{"formula": "Ir1 La8 Pt2 Ru1", "sg": "P2/m", "case": "neutral vacant Pt site (VPt), 24-atom simulation cell", "xc": "HSE03", "density of states within about 0.4 eV of the Fermi level [states/eV per atom]": 0.973}
{"formula": "Mo1 Ta7", "sg": "C2/m", "case": "Nb-on-Ta substitution (NbTa) (next to 8 Ta), 1/28 substitution", "xc": "DFT (PBEsol)", "density of states within about 0.4 eV of the Fermi level [states/eV per atom]": 1.201}
{"formula": "As1 La2 Sb1", "sg": "P63/mmc", "case": "neutral vacant Sb site (VSb), 32-atom simulation cell", "xc": "DFT (r2SCAN)", "density of states within about 0.4 eV of the Fermi level [states/eV per atom]": 0.375}
{"formula": "Ag1 Sn5", "sg": "Fmmm", "case": "neutral vacant Ag site (VAg), 24-atom simulation cell", "xc": "DFT (r2SCAN)", "remark": "doubtful: it relaxed to a cell whose proportions differ from the given one's by over 8%", "density of states within about 0.4 eV of the Fermi level [states/eV per atom]": 0.446}
{"formula": "Au2 Cr1 Pd3", "sg": "C2/m", "xc": "BEEF-vdW", "remark": "not the ground state", "density of states within about 0.4 eV of the Fermi level [states/eV per atom]": 0.779, "spin polarisation near the Fermi level [%]": 52.39, "largest spin moment on one atom [μB]": 3.147}
{"formula": "In1 Mg2 N1", "sg": "R-3m", "case": "neutral vacant In site (VIn), 28-atom simulation cell", "xc": "hybrid DFT (HSE06)", "density of states within about 0.4 eV of the Fermi level [states/eV per atom]": 0.213}
{"formula": "Ca1 Pt4 Si2", "sg": "P42/mnm", "xc": "DFT (PBEsol)", "density of states within about 0.4 eV of the Fermi level [states/eV per atom]": 0.414}
{"formula": "YAuSi", "sg": "P63mc", "case": "La substituting for Y, 1 in 8", "xc": "v2-sregTM", "density of states within about 0.4 eV of the Fermi level [states/eV per atom]": 0.437}